According to r2SCAN meta-GGA, a Zn atom (bonded to 4 O; 3.70 Å from the defect) at an O vacancy (charge 0; the missing O was bonded to 1 Ga and 2 Zn; nearest metals Ga at 1.5 Å, Zn at 1.5 Å, Zn at 1.8 Å, Ga at 3.1 Å and Zn at 3.2 Å) in amorphous oxide of Ga and Zn in the atomic ratio 1:5 (remark: such values missed their lab check; a learned potential made the glass) has a C_Q(⁶⁷Zn) of 31.5 MHz and an electric field gradient asymmetry parameter of 0.28.
According to LAK on r²SCAN geometries, a Zn atom (bonded to 4 O; 3.84 Å from the defect) at an O vacancy holding one H (charge +1; as H on metal; the missing O was bonded to 2 In and 1 Zn; nearest metals Zn at 1.8 Å, In at 2.0 Å, In at 2.3 Å, In at 3.2 Å and Zn at 3.5 Å) in amorphous oxide of In and Zn in the atomic ratio 1:2 (remark: such values missed their lab check; a learned potential made the glass) has a C_Q(⁶⁷Zn) of 19.4 MHz.
At the r²SCAN with semicore states level, a Zn atom (bonded to 4 O at 1.94 to 2.02 Å) in amorphous 2:1:3 indium-gallium-zinc oxide (quenched sample no. 4, free of defects) (remark: such values missed their lab check; a learned potential made the glass) shows a C_Q(⁶⁷Zn) of -7.9 MHz.
At the HSE06 on r²SCAN geometries level, a Zn atom (bonded to 4 O; 3.72 Å from the defect) at an O vacancy (charge 0; the missing O was bonded to 1 Ga and 2 Zn; nearest metals Zn at 1.3 Å, Ga at 1.6 Å, Zn at 2.2 Å, Zn at 3.4 Å and Ga at 3.4 Å) in amorphous oxide of Ga and Zn in the atomic ratio 1:2 (remark: such values missed their lab check; a learned potential made the glass) shows a C_Q(⁶⁷Zn) of 32.9 MHz.